{"formula": "orthorhombic Sr2PtPd3Si4 (strontium platinum palladium silicide)", "sg": "C222, #21", "case": "neutral N_i, 30-atom cell", "xc": "SG4", "density of states within about 0.4 eV of the Fermi level [states/eV per atom]": 0.421}
{"formula": "tetragonal Ta3W2Ru intermetallic", "sg": "P4/mmm, #123", "xc": "HSE06", "density of states within about 0.4 eV of the Fermi level [states/eV per atom]": 0.388}
{"formula": "rhombohedral Ti4TaRu3Cu2 intermetallic", "sg": "R3m, #160", "xc": "r²SCAN", "density of states within about 0.2 eV of the Fermi level [states/eV per atom]": 0.591}
{"formula": "monoclinic Zr2TiN2 (zirconium titanium nitride)", "sg": "C2/m, #12", "case": "(0 0 1) slab, 11.3 Å film", "xc": "HSE06", "remark": "doubtful: it includes the strain energy of another functional's geometry", "surface energy [J/m2]": 2.31}
{"formula": "monoclinic Hf2TaSn2Se10 (hafnium tantalum tin selenide)", "sg": "C2/m, #12", "xc": "r²SCAN", "remark": "doubtful: it includes the strain energy of another functional's geometry", "energy of formation [eV/atom]": -0.94}
{"formula": "LiNbO3-type ZnTiO3", "sg": "R3c", "lab value": "ZnTiO3 (R-3): band gap 3.1 eV", "xc": "SCAN0", "computed widest gap near the Fermi level [eV]": 5.622, "computed gap between filled and empty levels [eV]": 5.622}
{"formula": "trigonal RbScGeBr6(11-20)", "sg": "P312, #149", "case": "3.5 Å film", "xc": "GGA-PBEsol", "electron affinity [eV]": 3.44}
{"formula": "tetragonal SrTaIr2Al intermetallic", "sg": "I-4m2, #119", "case": "Si_Al, 1 in 5", "xc": "MACE-MPA-0 (machine-learned potential)", "substitution energy [eV]": -0.03}
{"formula": "monoclinic MoVS4 (molybdenum vanadium sulfide)", "sg": "C2/m, #12", "case": "freestanding sheet, 1 layer", "xc": "r2SCAN+D3(BJ)", "density of states within about 0.2 eV of the Fermi level [states/eV per atom]": 0.472}
{"formula": "orthorhombic Mg3Hf2ZrNi3 intermetallic", "sg": "Amm2, #38", "xc": "GGA-PBEsol", "energy of formation [eV/atom]": -0.17}
{"formula": "MgS2O7", "sg": "P-1", "case": "Sb substituting for Mg (site 1 of 2), 16.7% Sb", "xc": "LDA", "net spin moment of the cell [μB]": 0.999, "largest spin moment on one atom [μB]": 0.379}
{"formula": "tetragonal rubidium tetracyanoborate", "sg": "I41/a, #88", "case": "neutral V_Rb, 40-atom cell, from the pure elements", "xc": "r2SCAN+D3(BJ)-ATM", "defect formation energy [eV]": 7.79}